Simulation summary

Cd2ZnTe2Se (P3m1), (11-20) surface by r²SCAN+rVV10 → valence band maximum below the vacuum level 5.63 eV
Ti₅S₈ (C2/m), (111̄) surface plane by r2SCAN → surface energy per unit area 0.40 J/m²
Ti₄Mn₃Pt (Pmmm) by PBEsol+DMFT at 600 K with a fixed double counting, paramagnetic → DMFT bandgap Eg in the PM phase 0.0 eV, DMFT mass enhancement 1/Z 1.35, Sommerfeld parameter γ per f.u. in dynamical mean-field theory (DMFT) 22.4 mJ/(mol K²), largest single-axis instantaneous local moment from dynamical mean-field theory 1.93 Bohr magnetons, largest long-time local moment (z component, paramagnetic DMFT) 0.37 Bohr magnetons
Mn₅V₄O₁₂ (C2/c) by r²SCAN+U → shear modulus μ 56 GPa, elastic modulus 151 GPa
MnFe₂B₄ (Immm) by PBEsol (remark: the magnetic order is undecided) → largest atomic magnetic moment 1.30 Bohr magnetons, saturation magnetisation μ_0M_s 0.12 T, modulus of the electron spin polarization P(EF) 57 %, energetic preference for ferromagnetism over the lowest-lying alternative ordering -25 meV per magnetic atom
strontium fluorosilicate (SrSiF₆) (R3̄m) by r²SCAN+rVV10 → ΔEf -3.86 eV per atom
cesium magnesium iodide (CsMgI₃) (P6₃/mmc) by r2SCAN → total magnetic moment per atom 0.00 μB/atom
SrCu₃Mn₄O₁₂ (Im3̄) by r²SCAN+U → incompressibility 216 GPa